Simulation summary

## Na2NiSO4F2 [No. 12], element: Na
r2SCAN results
avg. E_bind of Na in the lattice: 5.01 eV/atom
average voltage for complete sodium deintercalation: 5.01 V
volume expansion on Na insertion, relative to the empty host: 22.3 %
ΔE vs. competing phases (all Na extracted): 223 meV/atom
theoretical specific energy as a cathode material for sodium batteries: 1124 Wh/kg

## maricite MnNaPO4, element: Na
r2SCAN results
avg. E_bind of Na in the lattice: 3.00 eV/atom
average voltage for complete sodium deintercalation: 3.00 V
volume expansion on Na insertion, relative to the empty host: 20.1 %
ΔE vs. competing phases (all Na extracted): 14 meV/atom
theoretical specific energy as a cathode material for sodium batteries: 465 Wh/kg

## Ni4MgSr3Na8F24 [No. 1]
r2SCAN results
avg. E_bind of Na in the lattice: 4.95 eV/atom
volume expansion on Na insertion, relative to the empty host: 14.0 %
average voltage for complete sodium deintercalation: 4.95 V
ΔE vs. competing phases (all Na extracted): 52 meV/atom
energy above the convex hull with all sodium removed: 52 meV/atom

## NaV2O4 (sodium vanadium oxide) [No. 40], element: Na
r2SCAN+U results
avg. E_bind of Na in the lattice: 3.10 eV/atom
average voltage for complete sodium deintercalation: 3.10 V
volume expansion on Na insertion, relative to the empty host: 7.4 %
ΔE vs. competing phases (all Na extracted): 154 meV/atom
max. strain at 100% Na removal: 6.0 %